DFT results

Within TASK, substitutional B on the Si site with added H near the HfO₂/Si(001) interface (in amorphous HfO₂, 0.0 Å from interface 1, where the upper (001) face of Si meets HfO₂) (remark: one site in one model; a metastable level in HSE06; the passivant doesn't stay bonded at the defect; the same calculation in HSE06 missed its lab check) is found to have a trap energy E_T − E_V for the -1/-2 transition, referenced to the Si valence band of 0.08 eV. Within HSE06, interstitial H near the interface of HfO2/SiO2 on Si(001) (2.0 Å into the amorphous HfO2 from interface 3, the second interface of SiO2 with HfO2, bonded to 1 O at charge +1, bonded to 2 Hf at charge -1) (remark: one site in one model; its depth differs with its charge; this method missed its lab check) is found to have a trap energy E_T − E_V for the +1/-1 transition, referenced to the Si valence band of 0.42 eV, a thermodynamic transition level (+1/-1), energy below the conduction band minimum of Si of 0.71 eV, an ε(+1/-1) − E_VBM, a-HfO₂ of 3.64 eV, an E_C − E_t (+1/-1, a-HfO₂) of 1.91 eV, an ε(+1/-1) − E_VBM, a-SiO₂ of 4.28 eV and an E_C − E_t (+1/-1, a-SiO₂) of 3.20 eV. a Si vacancy near the Si₃N₄/Si(001) interface (5.4 Å into the Si from interface 1, at a site bonded to 4 Si) was studied in TASK (remark: one site in one model; the same calculation in HSE06 missed its lab check), where its trap energy E_T − E_V for the 0/-1 transition, referenced to the Si valence band equals 0.82 eV and its trap energy E_T − E_V for the -1/-2 transition, referenced to the Si valence band equals 0.99 eV. B_Si–H complex near the SiO₂/Si(001) interface (model 3) (z = 3.5 Å into Si, with z = 0 at interface 1) was studied in r2SCAN (remark: one site in one model; the same calculation in HSE06 missed its lab check), where its trap energy E_T − E_V for the 0/-1 transition, referenced to the Si valence band equals 0.68 eV. Within HISS, O vacancy close to the Si(001)/Si₄O₅N₂ interface (at a depth of 0.6 Å in amorphous Si₄O₅N₂ from interface 1) (remark: one site in one model; one charge is only metastable; the same calculation in HSE06 missed its lab check) is found to have a trap energy E_T − E_V for the +2/0 transition, referenced to the Si valence band of -0.14 eV, a trap energy E_T − E_V for the +1/0 transition, referenced to the Si valence band of -0.35 eV, a trap energy E_T − E_V for the 0/-1 transition, referenced to the Si valence band of 1.78 eV and a trap energy E_T − E_V for the -1/-2 transition, referenced to the Si valence band of 2.35 eV. Within HISS, an O vacancy with added 2 H near the interface of Hf0.5Zr0.5O2/SiO2 on Si(001) (0.1 Å into amorphous Hf₀.₅Zr₀.₅O₂ from interface 2, the first SiO₂/Hf₀.₅Zr₀.₅O₂ interface) (remark: one site in one model; one charge is only metastable; includes a wider rearrangement of the stack; its depth differs with its charge; the same calculation in HSE06 missed its lab check) is found to have a trap energy E_T − E_V for the +2/+1 transition, referenced to the Si valence band of 2.19 eV and a trap energy E_T − E_V for the +1/0 transition, referenced to the Si valence band of -1.39 eV. interstitial H near the interfaces of the ZrO₂/SiO₂ stack on Si(001) (0.7 Å into the amorphous SiO2 from interface 1, the upper (001) face of Si against SiO2, bonded to 2 Si at charge +1, bonded to 1 Zr at charge -1) was studied in HSE06 (remark: one site in one model; a metastable level; its rebonding leaves an atom further out short of a bond; its depth differs with its charge; this method missed its lab check), where its trap energy E_T − E_V for the +1/0 transition, referenced to the Si valence band equals 0.78 eV, its thermodynamic transition level (+1/0), energy below the conduction band minimum of Si equals 0.34 eV, its ε(+1/0) − E_VBM, a-SiO₂ equals 4.70 eV, its E_C − E_t (+1/0, a-SiO₂) equals 2.78 eV, its ε(+1/0) − E_VBM, a-ZrO₂ equals 3.87 eV and its E_C − E_t (+1/0, a-ZrO₂) equals 1.19 eV.